Computed values

At the HISS level, an O vacancy with added H and F near the interface of Al2O3 on GaN(0001) (0.8 Å into the amorphous Al2O3 from interface 1, the Ga face, (0001), of GaN against Al2O3) (remark: one site in one model; a lower structure may be missing; not checked against measurements) shows a binding energy (positive if bound) relative to a free H atom and a free F atom (charge +2 before and after) of 8.59 eV, a binding energy (positive if bound) relative to a free H atom and a free F atom (Fermi level at the VBM of GaN) of 8.59 eV and a binding energy (positive if bound) relative to a free H atom and a free F atom (Fermi level at mid-gap of GaN) of 8.59 eV.
According to HISS + transition-state theory with r²SCAN prefactors, an O vacancy capturing one H in amorphous In-Zn-O (In:Zn = 1:2) (mean over sites) (remark: a learned potential made the glass; not checked against measurements; in r2SCAN it would probably ionise first at some sites) has a log10 of the lowest-barrier hop's rate per second (charge +1, from H on metal to a hydroxyl, at 250 °C) of -0.5.
At the RPBE level, Mo replacing Si at the coherent interface between C54-TiSi$_2$(001) and O-terminated α-quartz SiO$_2$(0001) (one solute atom per 0.59 nm², matched at 1:1 surface cells, rotated by 0.1°, SiO2 strained by -2.9% and -3.4%, with a the shortest axis and c the longest) (remark: not checked against measurements; an idealized interface, with no sites tried inside the SiO2) shows a segregation energy from a substitutional site in bulk TiSi2 (negative if bound) (most stable site) of -1.30 eV.
At the hybrid DFT (HSE06) level, a Ge-for-P substitution in zinc-blende indium monophosphide (charge 0, spin 1/2, about C1 symmetry, nucleus: P with 4 In at 2.55 to 2.58 Å, 4.13 Å from the atom with the most spin) (remark: sensitive to the k-mesh; the isotropic part lacks core polarization) shows a principal ³¹P hyperfine value (smallest in size) of 3.89 MHz, a principal ³¹P hyperfine value (middle in size) of 4.31 MHz and a principal ³¹P hyperfine value (largest in size) of 51.1 MHz.